| crystal | symmetry | functional | shear modulus [GPa] | Young's modulus [GPa] | Poisson ratio | density [g/cm³] | hydrostatic bulk modulus [GPa] | universal anisotropy index | experiment |
|---|---|---|---|---|---|---|---|---|---|
| YI3 | #148 | r2SCAN+rVV10 | 7.4 | 18.5 | 0.24 | 4.62 | 11.8 | 0.52 | density = 4.62 g/cm³ (trigonal) |
| EuAu2Si2 | #139 | DFT (r2SCAN) | 47.8 | 124 | 0.30 | 10.4 | 103 | 0.54 | - |
| HfNi6Sn | #123 | DFT (r2SCAN) | 94.1 | 243 | 0.29 | 10.7 | 192 | 0.39 | - |
| Nb2V3W | #166 | DFT (r2SCAN) | 76.1 | 204 | 0.34 | 9.23 | 215 | 0.06 | - |